Simulation summary

| Compound | Symmetry | Method | Result |
|---|---|---|---|
| monoclinic Ba$_{8}$ZnN$_{2}$ | C2/m | r²SCAN+rVV10 | zz component of the Zn electric-field-gradient tensor in its principal axis system -2.06 ×10²¹ V/m²; (V$_{xx}$ − V$_{yy}$)/V$_{zz}$ at the Zn site 0.72; size of the Zn NMR quadrupolar coupling C$_{Q}$ 6.09 MHz; highest nuclear quadrupole resonance frequency of zinc 1.69 MHz; zz component of the N electric-field-gradient tensor in its principal axis system 0.15 ×10²¹ V/m²; (V$_{xx}$ − V$_{yy}$)/V$_{zz}$ at the N site 0.26 |
| La3Mg2Au2Si4 | Immm | DFT (r2SCAN) | zz component of the Au electric-field-gradient tensor in its principal axis system 29.4 ×10²¹ V/m²; (V$_{xx}$ − V$_{yy}$)/V$_{zz}$ at the Au site 0.31 |
| monoclinic AgAuSn$_{4}$ | P2/m | DFT (r2SCAN) | zz component of the Au electric-field-gradient tensor in its principal axis system -2.26 ×10²¹ V/m²; (V$_{xx}$ − V$_{yy}$)/V$_{zz}$ at the Au site 0.78; size of the Au NMR quadrupolar coupling C$_{Q}$ 29.9 MHz; highest nuclear quadrupole resonance frequency of gold 16.4 MHz |
| monoclinic RbPuIrO$_{6}$ | C2/m | r²SCAN+U | zz component of the Ir electric-field-gradient tensor in its principal axis system -13.3 ×10²¹ V/m²; (V$_{xx}$ − V$_{yy}$)/V$_{zz}$ at the Ir site 0.35 |
| tetragonal ScRhAu$_{2}$ | P4/mmm | DFT (r2SCAN) | zz component of the Au electric-field-gradient tensor in its principal axis system 13.1 ×10²¹ V/m²; (V$_{xx}$ − V$_{yy}$)/V$_{zz}$ at the Au site 0.55; size of the Au NMR quadrupolar coupling C$_{Q}$ 174 MHz; highest nuclear quadrupole resonance frequency of gold 91.1 MHz |
| orthorhombic SrLaAu | Cmcm | DFT (r2SCAN) | zz component of the La electric-field-gradient tensor in its principal axis system 12.0 ×10²¹ V/m² |
| tetragonal LaPdAuSi$_{2}$ | I$\bar{4}$m2 | DFT (r2SCAN) | zz component of the La electric-field-gradient tensor in its principal axis system 0.38 ×10²¹ V/m²; size of the La NMR quadrupolar coupling C$_{Q}$ 1.88 MHz; highest nuclear quadrupole resonance frequency of lanthanum 0.404 MHz; zz component of the Pd electric-field-gradient tensor in its principal axis system -0.48 ×10²¹ V/m² |
| hexagonal Hf$_{3}$NiPdAuAl$_{3}$ | P$\bar{6}$ | DFT (r2SCAN) | zz component of the Au electric-field-gradient tensor in its principal axis system 14.8 ×10²¹ V/m²; (V$_{xx}$ − V$_{yy}$)/V$_{zz}$ at the Au site 0.00; size of the Au NMR quadrupolar coupling C$_{Q}$ 196 MHz; highest nuclear quadrupole resonance frequency of gold 98.2 MHz |